DFT results

## monoclinic HfO2, Li interstitial, energetically preferred configuration in each charge state
DFT-r2SCAN results
remark: not checked against measurements
minimum eigenvalue of the elastic dipole tensor P(q = +1), electron chemical potential at the VBM (positive for a defect that expands the host): -2.6 eV
elastic dipole P_mid (intermediate eigenvalue, positive for outward expansion of the crystal), charge +1, E_F = VBM: 2.7 eV
largest eigenvalue of the defect force-dipole tensor at charge +1, with the Fermi level at the valence band edge (positive when the defect expands the lattice): 7.9 eV

## bare (100) face of TiN, reaction Hf(OiPr)4 → C12H27HfO4* + H* (by C-H scission, with the H going to the surface's N; Hf(OiPr)4 = tetraisopropoxohafnium), 1.78 nm² periodic slab model
r2SCAN+rVV10 results
H–N bond length of the newly formed bond in the product: 1.02 angstrom

## the first transition state in the aqueous cleavage of the Ga-O bond of Ga(OH)2(H2O)-OIn(OH)2(H2O) (a cluster model of an oxide of In, Ga, Zn or Sn, such as IGZO or ITO) by F⁻, 3 further explicit waters, etchant at 1 mol/L, a path on which the metal first binds the new group; at this point: Ga-F forms
B3LYP-D4/C-PCM results
Ga-O bond distance (bond to the leaving group): 1.922 angstrom
magnitude of the imaginary wavenumber: 83 cm⁻¹
Ga···F distance for the bond being formed: 2.617 angstrom
angle between the forming bond and the leaving-group bond: 79 °

## the reaction Mo(PF3)4* → Mo(PF3)3* + PF3* on Si-terminated hexagonal MoSi2(10-11)
harmonic transition-state theory on RPBE//rev-vdW-DF2 results
log10 of the rate constant of the forward reaction in s⁻¹ at 200 °C: 4.0
log10 of the rate constant of the forward reaction in s⁻¹ at 300 °C: 5.5
log10 of the rate constant of the forward reaction in s⁻¹ at 400 °C: 6.6
log10(k_rev/s⁻¹) at 300 °C, per site at unit coverages: -6.6

## thermal ALD of Rh on Rh(111) from RhCl3, then Zn(C2H5)2, doses: 10 Pa for 2 s then 100 Pa for 10 s, with 5 s purges
a mean-field microkinetic model on rev-vdW-DF2 (worse than guessing on published processes) results
remark: this model missed its lab check; saturation is unsure, as dense layers rebuild the surface; by-products leave only because the model's crowding weakens their binding; unlimited, CVD-like growth from an endless supply of gas, with solid C favoured; growth may be false, as a reactant would probably just condense
net Rh deposition per ALD cycle at 400 °C: 41 atoms/nm²

## InGaZnO4 (R3m) with Ti on 11.1% of the Ga sites (1.4×10²¹ cm⁻³), crystal with Ga and Zn in separate layers, periodic array of neutral dopants, at the undoped r2SCAN lattice, no spin-orbit coupling
LAK on r2SCAN geometries results
remark: the same calculation in HSE06 missed its lab check
calculated ΔE_g on doping (host-like band edges): 0.155 eV

## substitutional Si_(1−x)Bi_x (Fd-3m, x = 3.12%, [Bi] = 1.5×10²¹ cm⁻³), periodically repeated neutral dopants, lattice constants fixed at the undoped r2SCAN values, no SOC
LAK on r2SCAN geometries results
remark: not checked against measurements
energy shift of the top of the valence band on doping, with the cores of the host atoms lined up: -0.034 eV
VBM spectral weight: 97 %
VBM weight on Bi: 7.0 %
conduction-band shift ΔE_c relative to the undoped crystal, aligned at the host cores: -0.177 eV
band-unfolding weight of the CBM state: 82 %
Bi character at the bottom of the conduction band: 11 %

## 4H-SiC(000-1) with bilayer-height steps and H termination away from the reaction site, reaction SiH2(g) + CH3* → CH2(SiH3)* (insertion in a surface bond) at a surface Si atom at a step's edge, H on an adjacent Si, 2.62 nm² surface cell
r2SCAN+rVV10 results
length of the newly formed Si-C bond in the product: 1.87 angstrom
length of the newly formed Si-H bond in the product: 1.49 angstrom

## clean Mo(110), reaction Mo(CO)6 → Mo(CO)5* + CO* at a full inhibitor layer of pivalic acid (bound by tBuCOOH → C5H9O* + O* + ½ H2; 2.6 per nm²), 1.54 nm² periodic slab model
r2SCAN+rVV10 results
remark: not checked against measurements
TS energy relative to separated reactants: 2.14 eV
reaction barrier from the adsorbed state: 2.59 eV
E_TS(inhibited) − E_TS(uninhibited), each at its best site: 7.45 eV
reaction energy from the separated reactants to the adsorbed products: -0.40 eV

## clean Cu(111), Cl atom (in Cl2OP; bonded to P) of reacted POCl3 (split into Cl2OP (on Cu) and Cl (on Cu)), surface coverage 1.14 nm⁻²
r2SCAN ΔSCF on r2SCAN+rVV10 geometries results
remark: its lab check passed, but had no case like this; other products may be lower
Cl 2p3/2 binding energy (referenced to the Fermi level, calibrated to one measured line): 199.04 eV

## reaction SiH* → H* + Si* on Si/Ti-terminated C54-TiSi2(131) (axes a < b < c)
harmonic transition-state theory on optB88-vdW//rev-vdW-DF2 results
remark: the same calculation in rev-vdW-DF2 missed its lab check on barriers
log10 of the rate constant of the forward reaction in s⁻¹ at 200 °C: 11.2
log10 of the rate constant of the forward reaction in s⁻¹ at 300 °C: 11.6
log10 of the rate constant of the forward reaction in s⁻¹ at 400 °C: 11.8
log10(k_rev/s⁻¹) at 300 °C, per site at unit coverages: 11.1

## m-ZrO2, C on the O site, charge +1, spin 1/2, on the O site with 3 Zr at a mean 2.09 Å, about C1 symmetry, nucleus: Zr with 6 O at 2.05 to 2.30 Å and 1 C at 2.50 Å, 2.5 Å from the atom with the most spin
PBEsol on HSE06 geometries results
remark: this charge is never the stable one
e²qQ/h (⁹¹Zr): -30.3 MHz
net unpaired spin inside the atomic Voronoi polyhedron: 0.098 electrons

## gas-phase dissociative ionization e⁻ + SiF3(OEt) → SiF3⁺ + OEt + 2 e⁻
B2GP-PLYP-D3(BJ)//ωB97X-D3(BJ) results
remark: not checked against measurements; a structure keeps a stray imaginary mode
E_th (thermochemical, 0 K): 14.49 eV

## bare W(110), reaction HfCp(NMe2)3 → C11H22HfN3* + H* (by C-H scission; HfCp(NMe2)3 = (cyclopentadienyl)tris(dimethylamido)hafnium) at a full inhibitor layer of ethanethiol (bound by EtSH → C2H5S* + ½ H2; 6.1 per nm²), less one molecule per cell,, 1.48 nm² cell
rev-vdW-DF2//r2SCAN+rVV10 results
remark: not checked against measurements
TS energy relative to separated reactants: 0.55 eV
reaction barrier from the adsorbed state: 0.89 eV
E_TS(inhibited) − E_TS(uninhibited), each at its best site: 3.22 eV

## transition state (TS) of HCl(g) + SiH(NH2)3(g) → H2(g) + SiCl(NH2)3(g), singlet path; second reactant: a molecular model of a hydride on nitride; surface modeled: silicon nitride
ωB97X-D3(BJ) results
bond-breaking H···Cl distance: 1.77 angstrom
Mayer bond order for the H-Cl bond being cleaved: 0.26
bond-breaking Si···H distance: 1.72 angstrom
Mayer bond order for the Si-H bond being cleaved: 0.37
length of the forming H–H bond: 0.88 angstrom
Mayer bond index of the incipient H–H bond: 0.53

## wurtzite GaN with 12.5% Be and 12.5% Sn on the cation sublattice, zero external stress, random alloy modelled by one Ga36Be6Sn6N48 SQS
DFT-r2SCAN results
remark: not checked against measurements
static dielectric constant in the c-plane, strain-clamped: 10.55
low-frequency dielectric constant for E ∥ c, clamped cell: 11.82